Simulation summary

film of R-3m HgIn(01-12) on Fm-3m TbN(100) by r2SCAN+rVV10 (remark: this method failed a lab check: work of separation) -> work of separation 0.952 J m-2